DFT results

Cs₃VTe₃Se (Pnma), temperature: 300; Boltzmann equation in r²SCAN+rVV10; BTE-calculated mean phonon thermal conductivity κph at 300 K using the r²SCAN functional: 0.18 W/m-K; lowest principal lattice thermal conductivity at 300 K from the phonon Boltzmann equation with r2SCAN force constants: 0.17 W/m-K; κL,max/κL,min at 300 K (r2SCAN, BTE): 1.18; mode-averaged phonon linewidth normalized by frequency at 300 K in r2SCAN with van der Waals corrections: 6.3 %; proportion of κ_lat due to interband phonon tunnelling at 300 K (r2SCAN with vdW interactions): 57 %
ThZnSbN (P4/nmm), temperature: 300; Boltzmann equation in r²SCAN; BTE-calculated mean phonon thermal conductivity κph at 300 K using the r²SCAN functional: 4.63 W/m-K; r2SCAN phonon thermal conductivity κph in the direction of poorest heat conduction at 300 K: 1.44 W/m-K; maximum-to-minimum directional phonon thermal conductivity ratio at 300 K from the r²SCAN functional: 4.3; mean relative phonon linewidth at 300 K (r2SCAN): 2.0 %; r2SCAN BTE coherent share of κ_lat at 300 K: 2.35 %
α-RuP₄ (P2₁/c), temperature: 300; Boltzmann equation in r²SCAN; BTE-calculated mean phonon thermal conductivity κph at 300 K using the r²SCAN functional: 22.12 W/m-K; lowest principal lattice thermal conductivity at 300 K from the phonon Boltzmann equation with r2SCAN force constants: 20.49 W/m-K; κL,max/κL,min at 300 K (r2SCAN, BTE): 1.23; mean relative phonon linewidth at 300 K (BTE, r2SCAN): 0.43 %; r2SCAN BTE coherent share of κ_lat at 300 K: 0.49 %
Ga₄SnO₈ (C2/m), temperature: 300; Boltzmann equation in r²SCAN; BTE-calculated mean phonon thermal conductivity κph at 300 K using the r²SCAN functional: 13.55 W/m-K; r2SCAN phonon thermal conductivity κph in the direction of poorest heat conduction at 300 K: 8.47 W/m-K; maximum-to-minimum directional phonon thermal conductivity ratio at 300 K from the r²SCAN functional: 2.4; mean relative phonon linewidth at 300 K (r2SCAN): 1.4 %; r2SCAN BTE coherent share of κ_lat at 300 K: 3.00 %
HgZnTe₂ (R3m), temperature: 300; Boltzmann equation in r²SCAN; BTE-calculated mean phonon thermal conductivity κph at 300 K using the r²SCAN functional: 1.67 W/m-K; lowest principal lattice thermal conductivity at 300 K from the phonon Boltzmann equation with r2SCAN force constants: 1.30 W/m-K; κL,max/κL,min at 300 K (r2SCAN, BTE): 1.42; mean relative phonon linewidth at 300 K (BTE, r2SCAN): 4.95 %; r2SCAN BTE coherent share of κ_lat at 300 K: 4.27 %
rhombohedral BS, temperature: 300; Boltzmann equation in r²SCAN+rVV10; BTE-calculated mean phonon thermal conductivity κph at 300 K using the r²SCAN functional: 156.36 W/m-K; mode-averaged phonon linewidth normalized by frequency at 300 K in r2SCAN with van der Waals corrections: 0.2 %; r2SCAN BTE coherent share of κ_lat at 300 K: 0.06 %
ZrSnO₄ (Cmmm), temperature: 300, grain: 20; Boltzmann equation in r²SCAN; BTE-calculated mean phonon thermal conductivity κph at 300 K using the r²SCAN functional: 22.35 W/m-K; lowest principal lattice thermal conductivity at 300 K from the phonon Boltzmann equation with r2SCAN force constants: 18.20 W/m-K; κL,max/κL,min at 300 K (r2SCAN, BTE): 1.66; mean relative phonon linewidth at 300 K (BTE, r2SCAN): 1.33 %; r2SCAN BTE coherent share of κ_lat at 300 K: 3.95 %; direction-averaged κL (r2SCAN, 300 K, 20 nm grains): 7.7 W/m-K
GeSiAs₂ (P3m1), temperature: 300; Boltzmann equation in r²SCAN+D4; BTE-calculated mean phonon thermal conductivity κph at 300 K using the r²SCAN functional: 40.05 W/m-K; minimum over directions of the lattice thermal conductivity (LTC) at 300 K using r²SCAN with a dispersion correction: 2.73 W/m-K; κL,max/κL,min at 300 K (r2SCAN, BTE): 21.47; mode-averaged phonon linewidth normalized by frequency at 300 K in r2SCAN with van der Waals corrections: 0.3 %; r2SCAN BTE coherent share of κ_lat at 300 K: 0.13 %
Cs₂CdGeSe₄ (C2/c), temperature: 300; Boltzmann equation in r²SCAN+rVV10; BTE-calculated mean phonon thermal conductivity κph at 300 K using the r²SCAN functional: 0.30 W/m-K; lowest principal lattice thermal conductivity at 300 K from the phonon Boltzmann equation with r2SCAN force constants: 0.24 W/m-K; κL,max/κL,min at 300 K (r2SCAN, BTE): 1.39; mode-averaged phonon linewidth normalized by frequency at 300 K in r2SCAN with van der Waals corrections: 4.9 %; proportion of κ_lat due to interband phonon tunnelling at 300 K (r2SCAN with vdW interactions): 42 %
LiZr₂Rh₂CuPbSn (R3m), temperature: 300; Boltzmann equation in r²SCAN+rVV10; BTE-calculated mean phonon thermal conductivity κph at 300 K using the r²SCAN functional: 1.23 W/m-K; lowest principal lattice thermal conductivity at 300 K from the phonon Boltzmann equation with r2SCAN force constants: 1.19 W/m-K; κL,max/κL,min at 300 K (r2SCAN, BTE): 1.08; mean relative phonon linewidth at 300 K (BTE, r2SCAN): 4.81 %; r2SCAN BTE coherent share of κ_lat at 300 K: 20.95 %
Nd₂PdPtO₅ (Pm), temperature: 300; Boltzmann equation in r²SCAN; BTE-calculated mean phonon thermal conductivity κph at 300 K using the r²SCAN functional: 6.90 W/m-K; r2SCAN phonon thermal conductivity κph in the direction of poorest heat conduction at 300 K: 5.90 W/m-K; κL,max/κL,min at 300 K (r2SCAN, BTE): 1.39; mean relative phonon linewidth at 300 K (BTE, r2SCAN): 1.08 %; r2SCAN BTE coherent share of κ_lat at 300 K: 4.05 %
Se₂S (C2), temperature: 300; Boltzmann equation in r²SCAN+rVV10; BTE-calculated mean phonon thermal conductivity κph at 300 K using the r²SCAN functional: 1.77 W/m-K; lowest principal lattice thermal conductivity at 300 K from the phonon Boltzmann equation with r2SCAN force constants: 0.63 W/m-K; κL,max/κL,min at 300 K (r2SCAN, BTE): 6.06; mean relative phonon linewidth at 300 K (BTE, r2SCAN): 3.00 %; r2SCAN BTE coherent share of κ_lat at 300 K: 3.00 %
Si₈BC₈P (P3m1), temperature: 300, grain: 20; Boltzmann equation in r²SCAN+rVV10; BTE-calculated mean phonon thermal conductivity κph at 300 K using the r²SCAN functional: 376.95 W/m-K; lowest principal lattice thermal conductivity at 300 K from the phonon Boltzmann equation with r2SCAN force constants: 334.08 W/m-K; κL,max/κL,min at 300 K (r2SCAN, BTE): 1.19; mean relative phonon linewidth at 300 K (BTE, r2SCAN): 0.14 %; mean phonon thermal conductivity κph at 300 K and 20 nm grain size calculated using r2SCAN with van der Waals corrections: 30.92 W/m-K
Cu4MgNb2Te8 (I-4m2), temperature: 300; Boltzmann equation in r²SCAN; BTE-calculated mean phonon thermal conductivity κph at 300 K using the r²SCAN functional: 2.68 W/m-K; lowest principal lattice thermal conductivity at 300 K from the phonon Boltzmann equation with r2SCAN force constants: 1.39 W/m-K; κL,max/κL,min at 300 K (r2SCAN, BTE): 2.39; mean relative phonon linewidth at 300 K (BTE, r2SCAN): 1.67 %; r2SCAN BTE coherent share of κ_lat at 300 K: 2.14 %
AlSiS (R-3m), temperature: 300; Boltzmann equation in r²SCAN+D4; BTE-calculated mean phonon thermal conductivity κph at 300 K using the r²SCAN functional: 29.28 W/m-K; minimum over directions of the lattice thermal conductivity (LTC) at 300 K using r²SCAN with a dispersion correction: 3.42 W/m-K; κL,max/κL,min at 300 K (r2SCAN, BTE): 12.35; mode-averaged phonon linewidth normalized by frequency at 300 K in r2SCAN with van der Waals corrections: 0.5 %; r2SCAN BTE coherent share of κ_lat at 300 K: 0.24 %
AgIn₃Sb₂Te₂ (P4̄m2), temperature: 300; Boltzmann equation in r²SCAN+rVV10 (remark: without scattering by electrons); BTE-calculated mean phonon thermal conductivity κph at 300 K using the r²SCAN functional: 2.54 W/m-K; minimum over directions of the lattice thermal conductivity (LTC) at 300 K using r²SCAN with a dispersion correction: 1.74 W/m-K; r2SCAN+rVV10 anisotropy ratio (max/min) of the lattice thermal conductivity at 300 K: 1.7
LiIn₃GaP₃TeS (Imm2), temperature: 300; Boltzmann equation in r²SCAN+rVV10; BTE-calculated mean phonon thermal conductivity κph at 300 K using the r²SCAN functional: 10.80 W/m-K; minimum over directions of the lattice thermal conductivity (LTC) at 300 K using r²SCAN with a dispersion correction: 3.01 W/m-K; r2SCAN+rVV10 anisotropy ratio (max/min) of the lattice thermal conductivity at 300 K: 5.3; mode-averaged phonon linewidth normalized by frequency at 300 K in r2SCAN with van der Waals corrections: 0.7 %; r2SCAN BTE coherent share of κ_lat at 300 K: 0.62 %
wurtzite AlP (P63mc), temperature: 300, grain: 20; Boltzmann equation in r²SCAN+rVV10; BTE-calculated mean phonon thermal conductivity κph at 300 K using the r²SCAN functional: 94.54 W/m-K; lowest principal lattice thermal conductivity at 300 K from the phonon Boltzmann equation with r2SCAN force constants: 89.97 W/m-K; κL,max/κL,min at 300 K (r2SCAN, BTE): 1.08; mean relative phonon linewidth at 300 K (BTE, r2SCAN): 0.30 %; r2SCAN BTE coherent share of κ_lat at 300 K: 0.00 %; mean phonon thermal conductivity κph at 300 K and 20 nm grain size calculated using r2SCAN with van der Waals corrections: 12.9 W/m-K; vs measured: AlP (zincblende, F-43m): thermal conductivity = 90 W/(m K) (298 K)
β-NaFeO2-type ZnGeN₂, temperature: 300; Boltzmann equation in r²SCAN; BTE-calculated mean phonon thermal conductivity κph at 300 K using the r²SCAN functional: 63.51 W/m-K; r2SCAN phonon thermal conductivity κph in the direction of poorest heat conduction at 300 K: 60.1 W/m-K; κL,max/κL,min at 300 K (r2SCAN, BTE): 1.11; mean relative phonon linewidth at 300 K (BTE, r2SCAN): 0.72 %; r2SCAN BTE coherent share of κ_lat at 300 K: 0.33 %
Na₃TaNb₂O₆ (P6̄m2), temperature: 300; Boltzmann equation in r²SCAN; BTE-calculated mean phonon thermal conductivity κph at 300 K using the r²SCAN functional: 27.59 W/m-K; r2SCAN phonon thermal conductivity κph in the direction of poorest heat conduction at 300 K: 4.40 W/m-K; maximum-to-minimum directional phonon thermal conductivity ratio at 300 K from the r²SCAN functional: 8.9; mean relative phonon linewidth at 300 K (r2SCAN): 1.0 %; r2SCAN BTE coherent share of κ_lat at 300 K: 0.94 %
SrCaB₁₂O₈N₈ (C2), temperature: 300; Boltzmann equation in r²SCAN; BTE-calculated mean phonon thermal conductivity κph at 300 K using the r²SCAN functional: 8.37 W/m-K; r2SCAN phonon thermal conductivity κph in the direction of poorest heat conduction at 300 K: 2.33 W/m-K; maximum-to-minimum directional phonon thermal conductivity ratio at 300 K from the r²SCAN functional: 7.5; mean relative phonon linewidth at 300 K (r2SCAN): 1.5 %; r2SCAN BTE coherent share of κ_lat at 300 K: 6.39 %
Cu₂Ga₄Te₇ (C2), temperature: 300; Boltzmann equation in r²SCAN; BTE-calculated mean phonon thermal conductivity κph at 300 K using the r²SCAN functional: 5.94 W/m-K; lowest principal lattice thermal conductivity at 300 K from the phonon Boltzmann equation with r2SCAN force constants: 5.43 W/m-K; κL,max/κL,min at 300 K (r2SCAN, BTE): 1.22; mean relative phonon linewidth at 300 K (BTE, r2SCAN): 1.00 %; r2SCAN BTE coherent share of κ_lat at 300 K: 1.32 %
Cu2Be7SnTe10 (P-421m), temperature: 300; Boltzmann equation in r²SCAN; BTE-calculated mean phonon thermal conductivity κph at 300 K using the r²SCAN functional: 10.35 W/m-K; lowest principal lattice thermal conductivity at 300 K from the phonon Boltzmann equation with r2SCAN force constants: 4.97 W/m-K; κL,max/κL,min at 300 K (r2SCAN, BTE): 2.62; mean relative phonon linewidth at 300 K (BTE, r2SCAN): 0.70 %; r2SCAN BTE coherent share of κ_lat at 300 K: 3.00 %
ZrGeO₄ (I4₁/a), temperature: 300; Boltzmann equation in r²SCAN; BTE-calculated mean phonon thermal conductivity κph at 300 K using the r²SCAN functional: 13.27 W/m-K; lowest principal lattice thermal conductivity at 300 K from the phonon Boltzmann equation with r2SCAN force constants: 9.53 W/m-K; κL,max/κL,min at 300 K (r2SCAN, BTE): 1.59; mean relative phonon linewidth at 300 K (BTE, r2SCAN): 1.10 %; r2SCAN BTE coherent share of κ_lat at 300 K: 2.93 %
Ga₂Si₂O₇ (C2/c), temperature: 300; Boltzmann equation in r²SCAN; BTE-calculated mean phonon thermal conductivity κph at 300 K using the r²SCAN functional: 12.71 W/m-K; mean relative phonon linewidth at 300 K (BTE, r2SCAN): 1.22 %; r2SCAN BTE coherent share of κ_lat at 300 K: 3.00 %
MgSb₂ (I4₁22), temperature: 300; Boltzmann equation in r²SCAN+rVV10; BTE-calculated mean phonon thermal conductivity κph at 300 K using the r²SCAN functional: 3.44 W/m-K; lowest principal lattice thermal conductivity at 300 K from the phonon Boltzmann equation with r2SCAN force constants: 3.05 W/m-K; κL,max/κL,min at 300 K (r2SCAN, BTE): 1.38; mean relative phonon linewidth at 300 K (BTE, r2SCAN): 1.11 %; r2SCAN BTE coherent share of κ_lat at 300 K: 1.46 %
Be₂GeSiN₄ (Pmn2₁), temperature: 300, grain: 20; Boltzmann equation in r²SCAN; BTE-calculated mean phonon thermal conductivity κph at 300 K using the r²SCAN functional: 79.60 W/m-K; lowest principal lattice thermal conductivity at 300 K from the phonon Boltzmann equation with r2SCAN force constants: 68.30 W/m-K; κL,max/κL,min at 300 K (r2SCAN, BTE): 1.33; mean relative phonon linewidth at 300 K (BTE, r2SCAN): 0.20 %; r2SCAN BTE coherent share of κ_lat at 300 K: 0.26 %; direction-averaged κL (r2SCAN, 300 K, 20 nm grains): 12.2 W/m-K
Al₂CS (P3̄m1), temperature: 300; Boltzmann equation in r²SCAN+rVV10; BTE-calculated mean phonon thermal conductivity κph at 300 K using the r²SCAN functional: 74.16 W/m-K; minimum over directions of the lattice thermal conductivity (LTC) at 300 K using r²SCAN with a dispersion correction: 3.79 W/m-K; κL,max/κL,min at 300 K (r2SCAN, BTE): 28.83; mode-averaged phonon linewidth normalized by frequency at 300 K in r2SCAN with van der Waals corrections: 0.5 %; r2SCAN BTE coherent share of κ_lat at 300 K: 0.11 %
MgW₆O₁₂ (R3̄), temperature: 300, grain: 50; Boltzmann equation in r²SCAN; BTE-calculated mean phonon thermal conductivity κph at 300 K using the r²SCAN functional: 13.62 W/m-K; lowest principal lattice thermal conductivity at 300 K from the phonon Boltzmann equation with r2SCAN force constants: 12.56 W/m-K; κL,max/κL,min at 300 K (r2SCAN, BTE): 1.13; mean relative phonon linewidth at 300 K (BTE, r2SCAN): 1.18 %; r2SCAN BTE coherent share of κ_lat at 300 K: 1.97 %; direction-averaged κL (r2SCAN, 300 K, 50 nm grains): 4.2 W/m-K
Ra₂HgSn (Fm3̄m), temperature: 300; Boltzmann equation in r²SCAN; BTE-calculated mean phonon thermal conductivity κph at 300 K using the r²SCAN functional: 0.43 W/m-K; lowest principal lattice thermal conductivity at 300 K from the phonon Boltzmann equation with r2SCAN force constants: 0.43 W/m-K; κL,max/κL,min at 300 K (r2SCAN, BTE): 1.00; mean relative phonon linewidth at 300 K (BTE, r2SCAN): 5.98 %; r2SCAN BTE coherent share of κ_lat at 300 K: 12.82 %
HgGa₄P₄Se (R3m); Boltzmann equation in r²SCAN; BTE-calculated mean phonon thermal conductivity κph at 300 K using the r²SCAN functional: 4.38 W/m-K; lowest principal lattice thermal conductivity at 300 K from the phonon Boltzmann equation with r2SCAN force constants: 1.32 W/m-K; κL,max/κL,min at 300 K (r2SCAN, BTE): 4.49; mean relative phonon linewidth at 300 K (BTE, r2SCAN): 2.53 %; r2SCAN BTE coherent share of κ_lat at 300 K: 2.69 %
Na₆LaBi₃ (R3̄m), temperature: 300; Boltzmann equation in r²SCAN; BTE-calculated mean phonon thermal conductivity κph at 300 K using the r²SCAN functional: 0.64 W/m-K; lowest principal lattice thermal conductivity at 300 K from the phonon Boltzmann equation with r2SCAN force constants: 0.55 W/m-K; κL,max/κL,min at 300 K (r2SCAN, BTE): 1.25; mean relative phonon linewidth at 300 K (BTE, r2SCAN): 6.90 %; r2SCAN BTE coherent share of κ_lat at 300 K: 32.00 %